| Crystal | Symmetry | Method | Result |
|---|---|---|---|
| monoclinic Ba2HfF8 | No. 8 | HSE06 hybrid DFT | calculated least direct gap 8.76 eV; calculated band gap with spin-orbit coupling 8.73 eV; calculated least direct gap with spin-orbit coupling 8.73 eV |
| monoclinic RbSc(CO3)2 | No. 15 | r2SCAN meta-GGA | mean Bader charge (Rb) 0.89 e; mean Bader charge (Sc) 2.22 e; mean Bader charge (C) 2.39 e; mean Bader charge (O) -1.32 e |
| cubic Tm3Ir4Ge13 | No. 223 | r2SCAN meta-GGA | states at the Fermi level per eV per atom of its element (Tm 5d) 0.31; states at the Fermi level per eV per atom of its element (Ir 5d) 0.23; states at the Fermi level per eV per atom of its element (Ge 4s) 0.046; states at the Fermi level per eV per atom of its element (Ge 4p) 0.28 |
| monoclinic YTiO3F | No. 12 | r2SCAN meta-GGA | electrons per atom (filled shells, Y 4d) 1.1; band centre from the valence band top (filled shells, Y 4d) -2.61 eV; electrons per atom (filled shells, Ti 3d) 1.9; band centre from the valence band top (filled shells, Ti 3d) -2.60 eV; electrons per atom (filled shells, O 2p) 4.9; band centre from the valence band top (filled shells, O 2p) -1.65 eV |
| tetragonal V2Co2Pd | No. 127 | r2SCAN meta-GGA | states at the Fermi level per eV per atom of its element (V 3d) 0.91; states at the Fermi level per eV per atom of its element (Co 3d) 0.45; states at the Fermi level per eV per atom of its element (Pd 4d) 0.31 |
| orthorhombic Cs2NiSb2 | No. 63 | r2SCAN+rVV10 | electrons per atom (filled shells, Cs 5p) 6.0; band centre from the valence band top (filled shells, Cs 5p) -9.76 eV; electrons per atom (filled shells, Ni 3d) 9.0; band centre from the valence band top (filled shells, Ni 3d) -0.92 eV; electrons per atom (filled shells, Sb 5s) 1.7; band centre from the valence band top (filled shells, Sb 5s) -8.88 eV |
| monoclinic Mn2Au6In | No. 12 | r2SCAN meta-GGA | electrons per atom (filled shells, Mn 3d) 5.5; band centre from the Fermi level (filled shells, Mn 3d) -3.34 eV; electrons per atom (filled shells, Au 5d) 9.7; band centre from the Fermi level (filled shells, Au 5d) -4.75 eV; electrons per atom (filled shells, In 5s) 1.3; band centre from the Fermi level (filled shells, In 5s) -6.32 eV |
| hexagonal CuMg2Se3 | No. 193 | r2SCAN meta-GGA | volume 21.2 Å³/atom |